1. LiMoC2 in #166, (11-20) slab, 7.7 Å thick layer: LDA work function 5.05 eV
2. PtNiAl2 in #123, (110) slab, 8.4 Å thick layer: PBEsol work function 4.84 eV
3. fluorite-type nickel disilicide, (110) slab, 5.8 Å thick layer: PBE work function 4.97 eV [expt.: NiSi2 (Fm-3m): work function 5.03 eV]
4. Fe2Ni3, film, in (100) orientation,, around 7 Å thick, {211} surface in the parent cubic setting: PBE work function 4.34 eV
5. L12 MgAg3, (111) slab, 9.4 Å thick layer: r2SCAN+D4 work function 4.31 eV
6. CoPd in P-6m2, (11-20) surface, 9.3 Å film: PBEsol work function 4.60 eV
7. NbPdSi in Pnma, (001) surface, 14.8 Å film: PBEsol work function 4.30 eV
8. FeB-type lanthanum monosilicide, (010) slab, 7.9 Å thick layer: PBE+D3(BJ) work function 2.88 eV
9. AgAl in P-6m2, (11-20) surface, 8.9 Å film: r2SCAN work function 4.14 eV
10. hcp copper in #194, (0001) slab, 16.6 Å thick layer: PBEsol work function 4.94 eV [expt.: Cu (phase not stated): work function 4.48 eV (mean of literature values, surface cleanliness less certain)]
11. CSi3 in #160, (11-20) slab, 5.0 Å thick layer: PBEsol work function 5.09 eV
12. L12 trinickel silicide, (111) slab, 10.0 Å thick layer: PBEsol work function 5.08 eV